r2SCAN predicts that Ir diffusion in bulk hcp Ru (remark: this method missed its lab check) has an energy barrier for migration of the pair formed by Ir on a Ru site and a Ru vacancy of 2.61 eV.